r²SCAN predicts that orthorhombic Gd3O7Ta (space group C222_1, no. 20) has a θ_CW of -16 K.
r²SCAN predicts that orthorhombic SV (space group Cmcm, no. 63) has a θ_CW of -851 K.
r²SCAN predicts that Ti9Nb4Al11 (space group Cmmm) has a θ_CW of 163 K.
r2SCAN+U gives rhombohedral Ni2O6SrTe (space group R3, no. 146) a θ_CW of -26 K.
r²SCAN gives orthorhombic AlCu2Sc6 (space group Immm, no. 71) a θ_CW of 8.7 K.
r2SCAN+U gives monoclinic Ga2O7V2 (space group C2/c, no. 15) a θ_CW of 298 K.
r²SCAN predicts that rhombohedral FeNa2O6Re (space group R-3, no. 148) has a θ_CW of -296 K.
r2SCAN+U predicts that triclinic Cu3Ge4Na2O12 (space group P-1, no. 2) has a θ_CW of -68 K.